First-principles data

Formula, Space group, Method, Formation energy [eV/atom]
InAlPBi, P3m1, WC, -0.06